zinc-blende ZnS, substitutional Pd on the Zn site, site fraction 1/16 by HSE06 (remark: doubtful: it includes the strain energy of another functional's geometry) -> ΔE_sub 2.85 eV
Zr₄CoAg (space group #123), (110) surface plane, film thickness 9.0 Å by r²SCAN -> magnetic moment per atom 0.26 Bohr magnetons per atom
CdAlSbS (space group #160), (11-20) surface plane, film thickness 6.4 Å by HISS -> ionization potential (IP) 5.89 eV
AuAlSeS (space group Cm) by HISS (remark: doubtful) -> hole eff. mass (directional harmonic avg.) 0.546 m₀
Co₂NiAl₃ (space group #156), (11-20) surface plane, film thickness 6.7 Å by HISS -> magnetic moment per atom 0.63 Bohr magnetons per atom
Ag₄Sn (space group #87) by r²SCAN -> bulk modulus B0 92 GPa
Th₄N₂Bi₂SO (space group #21) by r²SCAN -> crystal density 10.05 g/cm3, nearest-neighbor distance averaged over all atoms 2.628 Å, a-axis lattice constant 5.952 Å, unit cell dimension b 13.26 Å, c 5.953 Å, average distance between O and its 4 nearest neighbours 2.341 Å
SiSbSe₃ (space group #148), atomically thin sheet, number of layers: 1 by r2SCAN+D3(BJ) -> cleavage energy 0.29 J m⁻²